Calculated properties

With SevenNet-0 (machine-learned potential), we obtain for tetragonal ZnCuMn₂ (P4/mmm, tetragonal) a volume of 13.5 Å^3/atom.
With PBE, we obtain for tetragonal GaPdYO₄ (I4mm, tetragonal) a volume of 13.6 Å^3/atom.